Simulation summary

Within PBE0-D3(BJ)//ωB97X-D3(BJ), the gas-phase ion-pair formation e⁻ + HfCp(NMe2)2 → HfCp(NMe2)⁺ (rearranged) + NMe2⁻ + e⁻ (remark: not checked against measurements) is found to have an Eth (thermochemical, 0 K) of 8.84 eV. Within PBE0-D3(BJ)//ωB97X-D3(BJ), the gas-phase ion-pair formation e⁻ + PdCl2(PMe3) → PdCl2⁻ + PMe3⁺ + e⁻ (remark: not checked against measurements) is found to have an Eth (thermochemical, 0 K) of 6.73 eV. the gas-phase dissociative ionization e⁻ + Ru(acac)(CO) → Ru(acac)⁺ + CO + 2 e⁻ (acac: acetylacetonato) was studied in r2SCAN-D4//ωB97X-D3(BJ) (remark: not checked against measurements), where its Eth (thermochemical, 0 K) equals 9.28 eV. neutral loss of CO on electron ionization of gaseous PtBr2(CO)2 (products: PtBr2(CO)⁺ + CO + 2 e⁻) was studied in ωB97M-V//ωB97X-D3(BJ) (remark: not checked against measurements), where its Eth (thermochemical, 0 K) equals 11.16 eV. the gas-phase dissociative electron attachment e⁻ + GeF(dmamp) → Ge(dmamp) + F⁻ (dmamp: 1-dimethylamino-2-methyl-2-propoxo) was studied in ωB97M-V//ωB97X-D3(BJ) (remark: not checked against measurements), where its Eth (thermochemical, 0 K) equals 2.44 eV. the gas-phase dissociative electron attachment e⁻ + EtNH2 → CH3CHNH2 + H⁻ (parent molecule: ethylamine) was studied in CCSD(T)//ωB97X-D3(BJ) (remark: not checked against measurements), where its Eth (thermochemical, 0 K) equals 3.17 eV. the gas-phase dissociative electron attachment e⁻ + AlH(SH) → AlH + SH⁻ was studied in r2SCAN-D4//ωB97X-D3(BJ) (remark: not checked against measurements), where its Eth (thermochemical, 0 K) equals 0.72 eV. Within r2SCAN-D4//ωB97X-D3(BJ), the electron-attachment-induced cleavage of vapor-phase SiFCl2 into neutral SiCl2 and the atomic fluorine anion (remark: not checked against measurements) is found to have an Eth (thermochemical, 0 K) of 1.60 eV. Within ωB97M-V//ωB97X-D3(BJ), the gas-phase dissociative electron attachment e⁻ + TiCl2(OH) → TiCl2 + OH⁻ (remark: not checked against measurements) is found to have an Eth (thermochemical, 0 K) of 3.16 eV. Within r2SCAN-D4//ωB97X-D3(BJ), the gas-phase dissociative ionization e⁻ + Mo(NMe2)3 → Mo(NMe2)2 + NMe2⁺ + 2 e⁻ (remark: not checked against measurements; a ground state's spin is unsure; the ion is taken intact, though it has a lower isomer) is found to have an Eth (thermochemical, 0 K) of 11.57 eV. the fragmentation of an isolated Co(CO)4 molecule into Co(CO)3⁻ and CO upon electron attachment was studied in B2GP-PLYP-D3(BJ)//ωB97X-D3(BJ) (remark: not checked against measurements; the double hybrid and the other functionals disagree; spin-contaminated), where its Eth (thermochemical, 0 K) equals -3.23 eV. Within CCSD(T)//ωB97X-D3(BJ), the gas-phase dissociative ionization e⁻ + TiCl3(NHMe) → TiCl2(NHMe) + Cl⁺ + 2 e⁻ (remark: not checked against measurements; some of this molecule's thresholds have a large triples correction) is found to have an Eth (thermochemical, 0 K) of 17.13 eV. Within PBE0-D3(BJ)//ωB97X-D3(BJ), the gas-phase ion-pair formation e⁻ + SiMe(NHMe) → SiMe⁻ + NHMe⁺ (rearranged) + e⁻ (remark: not checked against measurements) is found to have an Eth (thermochemical, 0 K) of 9.35 eV. the gas-phase dissociative ionization e⁻ + Nb(NtBu)(OH)3 → Nb(NtBu)(OH)2 + OH⁺ + 2 e⁻ was studied in B2GP-PLYP-D3(BJ)//ωB97X-D3(BJ) (remark: not checked against measurements), where its Eth (thermochemical, 0 K) equals 18.02 eV. Within B2GP-PLYP-D3(BJ)//ωB97X-D3(BJ), the gas-phase dissociative ionization e⁻ + TiCp(NH2)2 → TiCp(NH2) + NH2⁺ + 2 e⁻ (remark: not checked against measurements) is found to have an Eth (thermochemical, 0 K) of 14.98 eV. the gas-phase dissociative electron attachment e⁻ + MoO2MeCl → MoO2Me⁻ + Cl was studied in PBE0-D3(BJ)//ωB97X-D3(BJ) (remark: not checked against measurements; a ground state's spin is unsure), where its Eth (thermochemical, 0 K) equals 2.63 eV.